crystal, system, theory, remark, result
α-quartz SiO2(10-10) with 7.6 vicinal silanols per nm², "etch step (*O)3Si(OH) + HF(g) → (*O)3SiF + H2O(g) (HF replacing OH), 1.31 nm² cell", transition-state theory on HSE06-D3(BJ)//r²SCAN+rVV10 with a CCSD(T) cluster correction, r2SCAN+rVV10 missed its lab check on barriers, "log10 of the rate of crossing the barrier in s⁻¹ (from the gas at 1 Torr, per free site, 25 °C) -11.6; log10 of the rate of crossing the barrier in s⁻¹ (from the gas at 1 Torr, per free site, 250 °C) -5.7; log10 of the rate of crossing the barrier in s⁻¹ (from the gas at 1 Torr, per free site, 600 °C) -2.5; log10 of the rate constant of crossing the barrier in s⁻¹ (from the adsorbed state, 25 °C) -10.5; log10 of the rate constant of crossing the barrier in s⁻¹ (from the adsorbed state, 250 °C) -0.7; log10 of the rate constant of crossing the barrier in s⁻¹ (from the adsorbed state, 600 °C) 4.6"
"Si(100)-(2×1) slab fully I-capped at the dimers, one I per dimer atom", "etch step (*Si)2(*SiI)SiI + HI(g) → (*Si)2SiI2 + *SiHI (HI breaking the Si-Si dimer bond), 1.18 nm² cell", transition-state theory on HSE06-D3(BJ)//r²SCAN+rVV10 with a ωB97M-V cluster correction, r2SCAN+rVV10 missed its lab check on barriers; a lower path may exist; includes the strain of a crowded layer, "log10 of the rate of crossing the barrier in s⁻¹ (from the gas at 1 Torr, per free site, 25 °C) -39.5; log10 of the rate of crossing the barrier in s⁻¹ (from the gas at 1 Torr, per free site, 250 °C) -21.8; log10 of the rate of crossing the barrier in s⁻¹ (from the gas at 1 Torr, per free site, 600 °C) -12.3; log10 of the rate constant of crossing the barrier in s⁻¹ (from the adsorbed state, 25 °C) -33.4; log10 of the rate constant of crossing the barrier in s⁻¹ (from the adsorbed state, 250 °C) -14.3"